First-principles data

Within hybrid DFT (HSE06), H interstitial in amorphous Ga-Zn-O (Ga:Zn = 2:1) (remark: a learned potential made the glass; not checked against measurements) is found to have a SD over sites of the lowest one-hop proton transfer barrier to another O, charge state +1 of 0.36 eV and a SD over sites of the lowest one-hop barrier from H on a metal to a hydroxyl, charge state -1 of 0.45 eV.
an isolated Cu⁰–Cd⁰ atom pair (lowest-lying electronic state obtained) was studied in scalar-relativistic r2SCAN, where its ε_HOMO(R = 0.7 Å) equals -4.38 eV, its ε_HOMO(R = 0.8 Å) equals -5.25 eV, its ε_HOMO(R = 0.9 Å) equals -5.63 eV, its ε_HOMO(R = 1 Å) equals -5.50 eV, its ε_HOMO(R = 1.1 Å) equals -4.35 eV and its ε_HOMO(R = 1.2 Å) equals -3.72 eV.
Within r2SCAN+rVV10//rev-vdW-DF2, Si2Cl6(ads) → SiCl2SiCl3(ads) + Cl(ads) on Si-terminated PtSi(011) (axes b < a < c) (remark: the same calculation in rev-vdW-DF2 missed its lab check) is found to have a transition-state energy relative to the adsorbed reactant of 0.38 eV and an Ea,app (from the gas-phase reactant) of -0.19 eV.
Within PBEsol + Boltzmann transport, melt-quenched Si3N4 thin film on CsCl-type RuAl(110) (areal atomic density of layer 49 nm⁻², 2 samples averaged, 101 Å² periodic surface cell) (remark: the same calculation in r2SCAN missed its lab check on pure metals; a learned potential made the layer) is found to have a non-specularity 1 − p of electron scattering (0 if specular) of 0.772, a resistivity size-effect coefficient per surface, Δρ × t, thick-film limit, average over current directions of 8.39 μΩ cm nm, a Δρ·d per surface, thick-film limit, I ∥ [001] of 4.80 μΩ cm nm and a Δρ·d per surface, thick-film limit, I ∥ [1-10] of 11.99 μΩ cm nm.
SiI3CH2CHCH2(ads) → SiI2CH2CHCH2(ads) + I(ads) on Si-terminated IrSi(011) (axes b < a < c) was studied in harmonic transition-state theory on r2SCAN+rVV10//rev-vdW-DF2 (remark: the same calculation in rev-vdW-DF2 missed its lab check on barriers), where its log10(k1/s⁻¹), forward step, T = 200 °C equals 5.0, its log10(k1/s⁻¹), forward step, T = 300 °C equals 6.4, its log10(k1/s⁻¹), forward step, T = 400 °C equals 7.4, its log10 of the reverse rate constant in s⁻¹ at 300 °C, per site at unit coverages equals -11.0 and its log10 of the reaction probability per gas-surface collision at 300 °C equals 0.0.
Within a collision-limit estimate on r2SCAN-D4//PBE0-D3(BJ), the gas-phase reaction ZrCl2(NH2)2 → ZrCl(NH2)2 + Cl (remark: not checked against measurements) is found to have an upper-bound log10 k(p→∞) at 200 °C, with k in s⁻¹ of -38.0, an upper-bound log10 k(p→∞) at 300 °C, with k in s⁻¹ of -28.5 and an upper-bound log10 k(p→∞) at 400 °C, with k in s⁻¹ of -21.8.
A Ga atom (neighbours O at 1.79, 1.85 and 1.93 Å; nearest metal Zn at 2.92 Å; 1.85 Å from the defect) with the most spin in its sphere at an O vacancy (charge +1; the missing O was bonded to 1 In and 2 Ga; nearest metals Ga at 1.9 Å, In at 2.2 Å, Ga at 2.6 Å, Zn at 3.2 Å and Zn at 3.3 Å) in InGaZnO4 in a low-density amorphous state at 4.75 g/cm³ was studied in LAK on r2SCAN geometries (remark: not checked against measurements; a learned potential made the glass; the isotropic part lacks core polarization; this form is never the stable one in HSE06), where its ⁶⁹Ga isotropic HFC constant equals 1147 MHz, its principal value of A(⁶⁹Ga) with the smallest magnitude equals 1093 MHz, its ⁶⁹Ga hyperfine coupling Ayy (intermediate-magnitude principal value) equals 1097 MHz and its principal ⁶⁹Ga hyperfine coupling constant of largest magnitude equals 1251 MHz.
Within r2SCAN-D4//ωB97X-D3(BJ), the reactant complex of the gas-phase ligand exchange RhCl(PF3)2 + Al(CH3)3 → Rh(CH3)(PF3)2 + Al(CH3)2Cl (singlet) (remark: not checked against measurements) is found to have an enthalpy relative to the separated reactants at 298 K of -143.5 kJ/mol.
the aqueous cleavage of the Si-Si bond of SiH(OSiH3)(SiH3)-SiH3 (a cluster model of silicon's native oxide) by HF (3 further explicit waters, etchant at 1 mol/L, associative path) was studied in PBE0-D3(BJ)/SMD//B3LYP-D4 (remark: this method missed its lab check; the change with temperature is unreliable), where its log10 of the Eyring rate constant per bond (s⁻¹) at 80 °C and 1 M etchant equals -1.9.
A substitutional oxygen impurity at the phosphorus site in zinc-blende AlP (F-43m, cubic) (charge state -1, off-center O, free-carrier scattering neglected, defect concentration 1×10²⁰ cm⁻³) was studied in PBEsol (partly with r2SCAN force constants) + T-matrix and Boltzmann transport (remark: the same calculation in r2SCAN missed its lab check on dopants that give free carriers), where its average inverse relaxation time for phonon-defect scattering at 1 THz (mass term only) equals 0.013 ns⁻¹, its average inverse relaxation time for phonon-defect scattering at 1.5 THz (mass term only) equals 0.068 ns⁻¹, its average inverse relaxation time for phonon-defect scattering at 2 THz (mass term only) equals 0.24 ns⁻¹, its average inverse relaxation time for phonon-defect scattering at 3 THz (mass term only) equals 2.1 ns⁻¹, its average inverse relaxation time for phonon-defect scattering at 4 THz (mass term only) equals 9.3 ns⁻¹ and its average inverse relaxation time for phonon-defect scattering at 6 THz (mass term only) equals 20 ns⁻¹.
the reaction NH3* + F* → NH2* + HF* on Co/Si-terminated CoSi(100) was studied in rev-vdW-DF2, where its nitrogen-hydrogen distance in the activated complex (bond being broken) equals 1.91 Å, its H–F distance in the transition state, forming bond equals 0.96 Å, its magnitude of the TS imaginary frequency with the slab atoms held fixed equals 125 cm⁻¹, its net charge on the adsorbate at the saddle point (Bader partitioning) equals -0.70 e and its ZPVE correction to the forward barrier height equals -0.09 eV.
Randomly placed Ni atoms on Al sites in Al3Ni (Pnma, orthorhombic) (c = 6.2/100 per lattice site, or 8% relative to Al sites only) was studied in DFT (PBEsol) (remark: the lattice partly rebuilt itself on relaxing; a cell changed shape, which a film might not allow), where its D_calc equals 4.40 g/cm^3 and its (V − V_perfect)/V_perfect at equal number of lattice sites (uncertainty ≥ 0.5 pp) equals -3.3 %.
the aqueous Si(OH)3-OSiH3 + OH⁻ reaction (Si–O cleavage, SiO2 cluster model) (no further explicit waters, etchant at 1 mol/L, associative path) was studied in PBE0-D3(BJ)/SMD//B3LYP-D4 (remark: this method missed its lab check; the change with temperature is unreliable; with so few waters the separated reactants lie too high, so the etchant seems too reactive), where its log10 of the Eyring rate constant per bond (s⁻¹) at 80 °C and 1 M etchant equals 4.0.
An O atom (bonded to 1 Ga and 3 Zn; 2.85 Å from the defect) at interstitial H (charge -1; as H on metal; nearest metals Ga at 1.6 Å, Zn at 2.6 Å, Zn at 2.9 Å, Zn at 3.0 Å and Zn at 3.0 Å) in amorphous In-Ga-Zn oxide (In:Ga:Zn = 1:1:4) was studied in DFT (r2SCAN) (remark: not checked against measurements; a learned potential made the glass; usually not the lowest form at this charge; without the cell's charged background, about 0.2 eV higher per unit of positive charge; with the core hole its sign may differ), where its initial-state O 1s core-level binding energy shift relative to the O average in the defect-free film equals 0.11 eV and its initial-state O 1s core-level shift (CLS) from the same atom's binding energy in the pristine structure equals -0.09 eV.
The etch step *AlCl + *Cl → AlCl2(g) (the Al is an adatom, and takes Cl from the terrace) on NiAl(110) with 4.3 Cl per nm² on its terrace (0.92 nm² cell) was studied in rev-vdW-DF2//r2SCAN+rVV10 (remark: not checked against measurements; a higher saddle may lie on the way), where its reaction barrier equals 0.04 eV and its ETS − E_products(ads) equals 0.51 eV.
oxygen vacancy with incorporated hydrogen near the interface between amorphous Al2O3 and the amorphous SiO2 beneath it (0.6 Å into the a-Al2O3 from interface 1) was studied in TASK (remark: one site in one model; a metastable level in HSE06; the passivant doesn't stay bonded at the defect; includes a wider rearrangement of the stack; an unsure charge correction; its depth differs with its charge; the same calculation in HSE06 missed its lab check), where its +3/+2 trap level above the valence band edge of amorphous Al2O3 equals 3.47 eV.
Within optB88-vdW//rev-vdW-DF2, the reaction Al(CH3)Cl* → Al(CH3)* + Cl* on Al/Sc-terminated Al3Sc(111) (remark: the same calculation in rev-vdW-DF2 missed its lab check) is found to have a transition-state energy relative to the adsorbed reactant of 0.20 eV.
A Si atom (bonded to 4 Cl) of intact adsorbed SiCl4 on bare Ru(0001) (coverage 0.99 per nm²) was studied in r2SCAN+rVV10 (remark: at best metastable, as a reacted form is lower), where its smallest bonded Si–Cl distance equals 2.02 Å, its maximum Si–Cl bond length equals 2.04 Å and its z coordinate relative to the highest non-hydrogen atom of the slab without adsorbate equals 3.4 Å.
Within PBE0-D3(BJ)//ωB97X-D3(BJ), gaseous Rh(CO)(CNMe)⁺ (singlet, cation of: carbonyl(methyl isocyanide)rhodium) (remark: a ground state's spin is unsure) is found to have a relative electronic energy of the triplet (singlet = 0) of 0.04 eV.
Within PBEsol ΔSCF on r2SCAN+rVV10 geometries, a C atom (in CF2; bonded to 2 F, and to O and Si of the surface) of reacted CF2 (turned into CHF2O (with OH from the slab, on Si)) on OH-terminated α-quartz SiO2(0001) with 9.7 OH nm⁻² as geminal silanols (adsorbed at a surface density of 0.70 × 10¹⁴ per cm²) (remark: its lab check passed, but had no case like this; other products may be lower) is found to have a binding energy Eb of the carbon 1s level with respect to the vacuum level of the surface without adsorbates (calibrated to one measured line) of 295.87 eV.
Within DFT (PBEsol), polar orthorhombic (Pca21) HfO2 with Si on 3.12% of the cation sites and uncompensated vacancies on 3.12% of the O sites (stress-free, one quasi-random Hf31SiO62 cell, single domain, axis 1 the long one and 3 along the polarization as counted from fluorite) (remark: not checked against measurements) is found to have a C11 of 368 GPa, a C22 of 382 GPa, a C33 of 361 GPa, a C23 of 130 GPa, a C13 of 114 GPa and a C12 of 148 GPa.
HfO2:Cr (6.25 cat%) in the monoclinic P21/c phase with compensating V_O on 1.56% of sites (relaxed lattice parameters and positions (zero stress), one Hf30Cr2O63 SQS, no configurational averaging) was studied in DFT (PBEsol) (remark: not checked against measurements), where its shortest axis of the pseudocubic unit cell equals 5.092 Å, its middle pseudocubic lattice parameter equals 5.146 Å and its maximum pseudocubic lattice parameter equals 5.280 Å.
A defect pair of a substitutional magnesium impurity at the aluminum site and an oxygen vacancy defect in α-Al2O3 (R-3c, rhombohedral) (charge 0, spin 1/2, about C1 symmetry, nucleus: Al with 5 O at 1.79 to 1.98 Å, 3.72 Å from the atom with the most spin) was studied in PBEsol on HSE06 geometries (remark: the isotropic part lacks core polarization), where its isotropic hyperfine parameter a for ²⁷Al equals 44.2 MHz and its b(²⁷Al) = (A∥ − A_iso)/2 equals 6.12 MHz.
CsCl-type CaPd (r2SCAN-relaxed structure) was studied in DFT (PBEsol), where its ρ₀λ figure of merit in the constant-mean-free-path approximation equals 16.6 ×10⁻¹⁶ Ω m².
The reaction Si2H6(g) → SiH3* + SiH3* (dissociative adsorption; the two halves go to the two atoms of one dimer) at whichever two nearby dimer atoms give the lowest path (bare Si and bare Si) on clean strained Si(001)-(2×1), ε∥ = +1.5% (A = 2.44 nm² per surface cell) was studied in r2SCAN+rVV10 (remark: this method missed its lab check on barriers; a lower path may exist), where its transition-state energy relative to the adsorbed state equals 0.61 eV, its ΔETS with reactants at infinite separation as reference equals 0.04 eV, its barrier for the reverse reaction equals 2.65 eV and its overall reaction barrier, maximum energy rise from any state to a subsequent state equals 0.61 eV.
the gas-phase dissociative electron attachment e⁻ + VO → V + O⁻ was studied in PBE0-D3(BJ)//ωB97X-D3(BJ) (remark: not checked against measurements; a ground state's spin is unsure), where its thermodynamic threshold energy at 0 K equals 5.23 eV.
the gas-phase dissociative ionization e⁻ + AsH2(NEt2) → AsH(NEt2)⁺ + H + 2 e⁻ was studied in PBE0-D3(BJ)//ωB97X-D3(BJ) (remark: not checked against measurements), where its thermodynamic threshold energy at 0 K equals 9.31 eV.
The reaction O-H* + Hf(NMe2)4 → O-Hf(NMe2)3* + HNMe2 (Hf(NMe2)4 = tetrakis(dimethylamido)hafnium) at a full inhibitor layer of trichloro(propyl)silane (bound by Si(nPr)Cl3 + H* → SiC3H7Cl2* + HCl; 2.5 per nm²) on amorphous HfO2 film surface with an areal OH density of 6.7/nm² (supercell area 1.19 nm², p_gas = 10 Pa) was studied in transition-state theory on rev-vdW-DF2//r2SCAN+rVV10 (remark: not checked against measurements; a higher saddle may lie on the way; a surface atom is drawn up, over an unknown barrier; an unconfirmed saddle; one patch of a glass that a learned potential made; with estimated vibrations), where its Arrhenius activation energy Ea with the adsorbed state as initial state, T = 250 °C equals 1.96 eV, its log10 of the first-order rate constant for reaction of the adsorbed species, in s⁻¹, at 250 °C equals -10.3 and its log10 γ (γ = reaction probability per collision) at 250 °C equals -23.1.
Al(hfac)(CH3)2 adsorbed on Rh(211) (hfac: hexafluoroacetylacetonate) was studied in detailed balance with unit sticking on r2SCAN+rVV10//rev-vdW-DF2 (remark: the same calculation in rev-vdW-DF2 missed its lab check on binding energies; some starts fell apart, so it may be short-lived; the slab's lower magnetic state isn't used), where its log10 of the desorption rate constant in s⁻¹ at 200 °C equals -17.3, its log10 of the desorption rate constant in s⁻¹ at 300 °C equals -10.8 and its log10 of the desorption rate constant in s⁻¹ at 400 °C equals -6.3.
Within RPBE//r2SCAN+rVV10, the etch step HF(g) → F (on 1 Si) + H (on 1 Si) (HF breaking its H-F bond) on bare NiSi(010), in the setting Pnma, whose b is the shortest axis (1.13 nm² cell) (remark: not checked against measurements; the surface is metastable, as it has a lower form) is found to have an E_ads before reaction (negative = bound) of 0.00 eV and an E(product) − E(separated reactants) of -1.88 eV.
Within hybrid DFT (HSE06), a defect of charge +2 consisting of holes self-trapped as a peroxide in an amorphous oxide of indium, gallium and zinc in the atomic ratio 1:3:2 (on atoms within a few Å of an O site at the top of the valence band, originally bonded to Zn at 1.93 Å, Zn at 2.07 Å, In at 2.09 Å, Zn at 2.14 Å, Fermi level at the conduction band minimum, against the perfect film) (remark: a learned potential made the glass; not checked against measurements, and a related check on crystals missed; one site in one model) is found to have an energy of formation for charge state +2 of 4.40 eV.
the reaction Al(Me-amd)Cl2* → AlCl2* + Me-amd* on Al/Co-terminated CoAl(110) (Me-amd: N,N'-dimethylacetamidinate) was studied in optB88-vdW//rev-vdW-DF2 (remark: this method puts whole depositions too far uphill), where its reaction energy E_rxn, non-interacting separate adsorbates equals 0.17 eV.